Computed values

HfSe2, free-standing 2D crystal / LAK / CBM depth below vacuum 4.77 eV
HgSbSe2S, free-standing 2D crystal / r2SCAN / CBM depth below vacuum 4.93 eV
ordered As2Se1.5S1.5, free-standing 2D crystal / PBE0@PBE (remark: doubtful) / CBM depth below vacuum 3.04 eV
NiV2O6, sheet, +0.5% biaxial strain in its plane / PBEsol / CBM depth below vacuum 5.35 eV
Ge3BiSb5Te12, free-standing 2D crystal / r2SCAN / CBM depth below vacuum 4.15 eV
MoSe2, sheet, on the lattice of MoS2 / HSE06@PBE / CBM depth below vacuum 3.44 eV
GeSe, free-standing 2D crystal / RPBE / CBM depth below vacuum 3.14 eV
ordered PbS0.5Se0.5, free-standing 2D crystal, under an in-plane biaxial strain of +0.75% / PBE0@PBE (remark: doubtful) / CBM depth below vacuum 2.65 eV
BiSbTe3, free-standing 2D crystal / PBEsol / CBM depth below vacuum 4.38 eV
Zn2PBr, free-standing 2D crystal / PBEsol+D3(BJ) (remark: doubtful) / CBM depth below vacuum 3.14 eV
PbSnBr4, free-standing 2D crystal / PBEsol / CBM depth below vacuum 4.42 eV
CdI2, free-standing 2D crystal, under an in-plane biaxial strain of -0.8% / MS2 / CBM depth below vacuum 3.67 eV
BiCl3, free-standing 2D crystal / PBE+D3 / CBM depth below vacuum 4.48 eV
ZnSnO2, free-standing 2D crystal / PBE / CBM depth below vacuum 2.74 eV
GeBi2Te4, free-standing 2D crystal, under an in-plane biaxial strain of +1% / PBEsol (remark: doubtful) / CBM depth below vacuum 4.98 eV
Ge2S3Se, sheet, on the lattice of Sn2S3Se / HSE06 (remark: doubtful) / CBM depth below vacuum 5.68 eV
Sn2SSe, sheet / WC (remark: doubtful) / CBM depth below vacuum 3.39 eV
GaSe, free-standing 2D crystal / PBEsol / CBM depth below vacuum 3.79 eV
BiSbSe3, sheet, +1% uniaxial strain along a shortest lattice vector / LDA (remark: doubtful) / CBM depth below vacuum 5.33 eV
MgNiCl4, free-standing 2D crystal / HSE06 / CBM depth below vacuum 3.94 eV
ordered Hf0.4Zr0.6S2, free-standing 2D crystal / PBE / CBM depth below vacuum 5.24 eV
SnPtS4, free-standing 2D crystal, uniaxial strain ε_xx = +3%, x ∥ shortest lattice vector / r2SCAN / CBM depth below vacuum 5.01 eV
ordered HfTe0.5Se0.5S, free-standing 2D crystal, under an in-plane biaxial strain of +0.5% / WC / CBM depth below vacuum 4.93 eV
ordered GaSe0.5S0.5, free-standing 2D crystal / PBE (remark: doubtful) / CBM depth below vacuum 4.11 eV